First-principles data

With r²SCAN on r²SCAN+rVV10 geometries, we obtain for a Cr atom (bonded to 6 C) of intact adsorbed Cr(CO)6 on adsorbate-free Mo (110) facet (coverage 0.89 per nm²) a ground-state q_Bader(Cr) of 1.16 e, an atoms-in-molecules (AIM) charge on Cr with the core vacancy present and its charge counted of 0.90 e and an extra electrons in the adsorbate's Bader volumes with the core hole relative to the ground state (overestimate of charge transfer) of 0.94. With r2SCAN meta-GGA, we obtain for Cr_Si in titanium monosilicide (TiSi) [Pnma, #62] a Cr Bader charge of -0.67 e, a Cr magnetic moment of 0 μB, an Ω_rel of 2.0 Å³, a shortest Cr-Si interatomic distance of 2.42 Å and a shortest Cr-Ti interatomic distance of 2.44 Å. Calculations on Cr_Si in nickel monosilicide (NiSi) [Pnma, #62] with r2SCAN meta-GGA yield a Cr Bader charge of 0.84 e, a Cr magnetic moment of 3.36 μB, an Ω_rel of 2.8 Å³, a shortest Cr-Ni interatomic distance of 2.41 Å and a shortest Cr-Si interatomic distance of 2.66 Å. With r2SCAN meta-GGA, we obtain for (100) cleavage through a layer of substitutional Cr on Cu sites in copper (Cu) [Fm-3m, #225] (3.92 Cr per nm² or 1 per 4 primitive cells of the plane, neutral cell, cut between atomic planes 1.79 Å apart, with Cr in the crystal before cleaving) a Cr Bader charge of 0.74 e, a shortest Cr-Cu interatomic distance of 2.527 Å, a Cr magnetic moment of 3.20 μB and a dilation normal to the plane of the sheet of 0.14 Å.